[DFT-r2SCAN] CuAg4 (No. 12): electric field gradient Vzz at Cu = 0.21 ×10²¹ V/m², EFG asymmetry (Cu) = 0.66, magnitude of the Cu quadrupole coupling constant = 1.09 MHz, position of the highest-frequency peak in the copper NQR spectrum = 0.585 MHz
[r2SCAN+rVV10] GdBr3·6H2O (No. 13): electric field gradient Vzz at Gd = -11.8 ×10²¹ V/m², EFG asymmetry (Gd) = 0.62, magnitude of the Gd quadrupole coupling constant = 361 MHz, position of the highest-frequency peak in the gadolinium NQR spectrum = 192 MHz
[DFT-r2SCAN] Ra3TiO5 (I4/mcm): electric field gradient Vzz at Ti = -2.06 ×10²¹ V/m², EFG asymmetry (Ti) = 0.00, magnitude of the Ti quadrupole coupling constant = 12.3 MHz, position of the highest-frequency peak in the titanium NQR spectrum = 2.63 MHz
[DFT-r2SCAN] EuPtAl2Ge (No. 107): electric field gradient Vzz at Eu = 7.06 ×10²¹ V/m², EFG asymmetry (Eu) = 0.01, magnitude of the Eu quadrupole coupling constant = 154 MHz, position of the highest-frequency peak in the europium NQR spectrum = 46.2 MHz, electric field gradient Vzz at Al = 2.87 ×10²¹ V/m², EFG asymmetry (Al) = 0.47
[r2SCAN+rVV10] AlSeBr7 (Pc): electric field gradient Vzz at Al = -0.35 ×10²¹ V/m², EFG asymmetry (Al) = 0.89, magnitude of the Al quadrupole coupling constant = 1.23 MHz, position of the highest-frequency peak in the aluminum NQR spectrum = 0.332 MHz, electric field gradient Vzz at Se = -18.3 ×10²¹ V/m², EFG asymmetry (Se) = 0.24
[DFT-r2SCAN] Ti5PdZn6 (No. 71): electric field gradient Vzz at Pd = -2.74 ×10²¹ V/m², EFG asymmetry (Pd) = 0.95, magnitude of the Pd quadrupole coupling constant = 43.8 MHz, position of the highest-frequency peak in the palladium NQR spectrum = 11.7 MHz
[DFT-r2SCAN] Au5As (No. 38): electric field gradient Vzz at As = -2.56 ×10²¹ V/m², EFG asymmetry (As) = 0.61, magnitude of the As quadrupole coupling constant = 19.3 MHz, position of the highest-frequency peak in the arsenic NQR spectrum = 10.2 MHz
[DFT-r2SCAN] Rh2TaIn (No. 47): electric field gradient Vzz at Rh = 4.92 ×10²¹ V/m², EFG asymmetry (Rh) = 0.70, electric field gradient Vzz at Ta = 11.3 ×10²¹ V/m², EFG asymmetry (Ta) = 0.33, magnitude of the Ta quadrupole coupling constant = 868 MHz, position of the highest-frequency peak in the tantalum NQR spectrum = 184 MHz